First-principles data

## Ag2CoTi2S6 [C2/m]
r2SCAN meta-GGA results
hole effective mass along b: 2.2 m_e
hole effective mass at 16° from the a axis: 4.9 m_e
effective mass of holes at 16° to the ab-plane normal: 13 m_e

## Lu2O2(SO4) [C2/c]
r2SCAN meta-GGA results
hole effective mass along b: 1.4 m_e
mh* (∥ c): 2.0 m_e

## Ca2OsO6 [P42/mnm]
r2SCAN meta-GGA results
effective mass of holes in the a–b plane: 3.1 m_e
mh* (∥ c): 3.2 m_e

## Ca2GaAlO5 [Ima2]
r2SCAN meta-GGA results
mh* (∥ c): 0.70 m_e
hole effective mass along b: 1.3 m_e